Simulation summary

CdTe, vacancy–indium complex (V(Te)–In(Cd)), charge -1, atom: Cd with 1 Cd at 2.78 Å and 3 Te at 2.95 to 3.24 Å, 2.1 Å from the defect
functional: HSE06 ΔSCF on r2SCAN geometries
remark: such values missed their lab check, which had only other elements
Cd 3d core-electron binding energy shift (ΔCEBE) relative to the pristine lattice: -0.66 eV